{"formula": "CdZn5S6", "sg": "P3m1, No. 156", "xc": "HSE06", "calculated band gap [eV]": 3.0}
{"formula": "Al4In2WO12", "sg": "P1, No. 1", "xc": "PBE0", "calculated band gap [eV]": 5.1}
{"formula": "(001) scheelite-type YVO4 surface", "sg": "I41/a, No. 88", "case": "8.5 Å slab", "measured": "bulk YVO4 (I41/amd): band gap = 3.8 eV", "xc": "revPBE", "calculated band gap [eV]": 2.7}
{"formula": "I-AuBr", "sg": "I41/amd, No. 141", "xc": "r2SCAN+D3(BJ)", "calculated band gap [eV]": 2.1}